Simulation summary

Task: estimate the LDA result for zinc blende SiGe.
Answer: bulk modulus 86 GPa